Computed values

Al5W (P6322), Al_W center by LAK + defect scattering theory (remark: not checked against measurements; only the initial slope, as a whole at.% may add far less) => residual resistivity in the dilute limit (averaged over directions) 111 μΩ cm per at.%
Ir (iridium) (Fm-3m, no. 225), iodine substitutional by RPBE + defect scattering theory => residual resistivity in the dilute limit 5.55 μΩ cm per at.%
AuAl (P21/m), Au on Al's site, the 2e Al site whose nearest neighbor is Au at 2.61 Å, cell with β = 92° by r2SCAN + defect scattering theory (remark: not checked against measurements) => residual resistivity in the dilute limit (averaged over directions) 8.87 μΩ cm per at.%, residual resistivity in the dilute limit (along a) 14.3 μΩ cm per at.%, residual resistivity in the dilute limit (along b) 7.60 μΩ cm per at.%, residual resistivity in the dilute limit (along c) 4.70 μΩ cm per at.%
niobium metal (Nb) (Im-3m), Ir_Nb center by LAK + defect scattering theory => residual resistivity in the dilute limit 2.02 μΩ cm per at.%